Computed values

PBEsol ΔSCF on r2SCAN+rVV10 geometries gives a surface Zn atom (bonded to 4 O; 1.4 Å below the adsorbate-free surface's top heavy atom) beside the adsorbed product of the step O-ZnEt* + OH → O-Zn(OH)* + Et (earlier: ZnEt2 binds at O-H and loses Et as C2H6) on ZnO(0001) (wurtzite, hydroxylated, 5.6 bridging OH/nm²) (adsorbate coverage of 0.92 per nm²) (remark: its lab check passed, but had no case like this; the slab has an unscreened polarization field; the slab's own field lowers the top's lines by roughly 0.2 eV against the substrate's; its calibration, in a metal, may not carry over; the product may have lower forms) an E_B(Zn 2p3/2) (adsorbate-free surface E_vac = 0, calibrated to one experimental line) of 1024.68 eV.